First-principles data

Within r²SCAN+U, RbBaBiF6 in P-6 is found to have a magnetization M of 0.0 Bohr magnetons per atom.
the iridium vanadium oxide Ir2VO6 in P42/mnm was studied in DFT (r2SCAN), where its magnetization M equals 0.0 Bohr magnetons per atom.